First-principles data

crystal & case & method & remark & ⁷⁵As NQCC [MHz] & Voronoi spin population of the atom [electrons] \\
\hline
zinc-blende GaAs & O$_{As}$–Sn$_{Ga}$ center, charge +1, spin 1/2, about C3v symmetry, nucleus: As with 3 Ga at 2.46 to 2.47 Å and 1 Sn at 2.61 Å, 2.61 Å from the atom with the most spin, mean of 3 alike & DD-PBE0 on HSE06 geometries & this charge is never the stable one & 63.7 & 0.082 \\